Computed values

## gaseous Zr(OiPr)2, name: diisopropoxozirconium
ωB97M-V//ωB97X-D3(BJ) results
remark: a ground state's spin is unsure; spin-contaminated
lowest-energy spin multiplicity: 1

## gaseous InMe(SH)⁺, cation of: methyl(sulfanyl)indium
ωB97M-V//ωB97X-D3(BJ) results
lowest-energy spin multiplicity: 1

## gaseous VI⁺, cation of: vanadium monoiodide
ωB97M-V//ωB97X-D3(BJ) results
lowest-energy spin multiplicity: 4

## gaseous Ag(OEt)
ωB97M-V//PBE0-D3(BJ) results
spin multiplicity 2S+1 of the electronic ground state: 1

## gaseous NBr2⁻, in loosely held pieces, anion of: nitrogen dibromide
ωB97M-V//ωB97X-D3(BJ) results
lowest-energy spin multiplicity: 3

## gaseous HfI(NMe2)⁻, anion of: (dimethylamido)iodohafnium
ωB97M-V//ωB97X-D3(BJ) results
lowest-energy spin multiplicity: 2

## gaseous MoCl2(NH2), name: amidodichloromolybdenum
ωB97M-V//ωB97X-D3(BJ) results
lowest-energy spin multiplicity: 4

## gaseous RhCl⁻, anion of: rhodium monochloride
ωB97M-V//ωB97X-D3(BJ) results
remark: spin-contaminated
lowest-energy spin multiplicity: 2

## gaseous RhH(CO)⁺, cation of: carbonylhydridorhodium
ωB97M-V//ωB97X-D3(BJ) results
lowest-energy spin multiplicity: 2

## gaseous ZrCl2(NH2)⁺, cation of: amidodichlorozirconium
ωB97M-V//ωB97X-D3(BJ) results
lowest-energy spin multiplicity: 1

## gaseous SnMe2
ωB97M-V//PBE0-D3(BJ) results
spin multiplicity 2S+1 of the electronic ground state: 1

## gaseous Rh(CH3O)Cl2
ωB97M-V//ωB97X-D3(BJ) results
2S+1 (ground state): 1

## gaseous TiMe, name: methyltitanium
ωB97M-V//ωB97X-D3(BJ) results
lowest-energy spin multiplicity: 4

## gaseous NiHI
ωB97M-V//PBE0-D3(BJ) results
spin multiplicity 2S+1 of the electronic ground state: 3

## gaseous Ir(chd)⁺, cation of: (1,3-cyclohexadiene)iridium
ωB97M-V//ωB97X-D3(BJ) results
lowest-energy spin multiplicity: 1

## gaseous CoHF⁺, cation of: fluorohydridocobalt
ωB97M-V//ωB97X-D3(BJ) results
remark: spin-contaminated
lowest-energy spin multiplicity: 3

## gaseous HfCl2(NH2)⁻, anion of: amidodichlorohafnium
ωB97M-V//ωB97X-D3(BJ) results
lowest-energy spin multiplicity: 1

## gaseous Ag(acnac), acnac: 4-methylamino-3-penten-2-onato
ωB97M-V//PBE0-D3(BJ) results
spin multiplicity 2S+1 of the electronic ground state: 1

## gaseous Fe(CO)3(SMe2), name: tricarbonyl(dimethyl sulfide)iron
ωB97M-V//ωB97X-D3(BJ) results
remark: a ground state's spin is unsure
lowest-energy spin multiplicity: 3

## gaseous Fe(CO)4(py), py: pyridine
ωB97M-V//PBE0-D3(BJ) results
spin multiplicity 2S+1 of the electronic ground state: 1

## gaseous SI⁺, cation of: sulfur monoiodide
ωB97M-V//ωB97X-D3(BJ) results
lowest-energy spin multiplicity: 3

## gaseous Mo(acac)⁺, cation of: (acetylacetonato)molybdenum
ωB97M-V//ωB97X-D3(BJ) results
lowest-energy spin multiplicity: 5

## gaseous BHEt⁻, anion of: ethylhydridoboron
ωB97M-V//ωB97X-D3(BJ) results
remark: a ground state's spin is unsure
lowest-energy spin multiplicity: 1

## gaseous Ge(NMe2)⁻, anion of: (dimethylamido)germanium
ωB97M-V//ωB97X-D3(BJ) results
remark: a ground state's spin is unsure
lowest-energy spin multiplicity: 3

## gaseous LuO⁺, cation of: lutetium monoxide
ωB97M-V//ωB97X-D3(BJ) results
lowest-energy spin multiplicity: 1

## gaseous W(CH3O)Cl4
ωB97M-V//ωB97X-D3(BJ) results
2S+1 (ground state): 2

## gaseous [V(NHMe)4]2
ωB97M-V//PBE0-D3(BJ) results
remark: spin-contaminated; a ground state's spin is unsure
spin multiplicity 2S+1 of the electronic ground state: 1

## gaseous Mo(NtBu)Cl2⁻, anion of: (tert-butylimido)dichloromolybdenum
ωB97M-V//ωB97X-D3(BJ) results
remark: a ground state's spin is unsure
lowest-energy spin multiplicity: 2

## gaseous Al(iBu), name: isobutylaluminium
ωB97M-V//ωB97X-D3(BJ) results
lowest-energy spin multiplicity: 1

## gaseous ReCl4
ωB97M-V//ωB97X-D3(BJ) results
2S+1 (ground state): 4

## gaseous RhCp(CNMe)⁻, anion of: (cyclopentadienyl)(methyl isocyanide)rhodium
ωB97M-V//ωB97X-D3(BJ) results
lowest-energy spin multiplicity: 2

## gaseous MoCl5(thf), thf: tetrahydrofuran
ωB97M-V//PBE0-D3(BJ) results
spin multiplicity 2S+1 of the electronic ground state: 2